Simulation summary

formula & symmetry & theory & bulk modulus [GPa] \\
\hline
Ti4AuPN2 & P-6m2 & DFT-r2SCAN & 196 \\
Mg$_2$VPd$_9$ & P4/mmm, no. 123 & DFT-r2SCAN & 155 \\
Ca$_2$Au$_3$GaAl$_4$ & P-4m2, no. 115 & DFT-r2SCAN & 84 \\
VRu$_2$Zn & P4/mmm, no. 123 & DFT-r2SCAN & 239 \\
CaCu$_3$Sn$_4$O$_{12}$ & Im-3, no. 204 & DFT-r2SCAN & 201 \\
SrCaRhZn & R3m & r²SCAN+rVV10 & 30 \\
Cu$_2$Mn$_3$Sn(PO$_4$)$_6$ & P1, no. 1 & r²SCAN+U & 122 \\
EuMgPd & Pnma & DFT-r2SCAN & 53 \\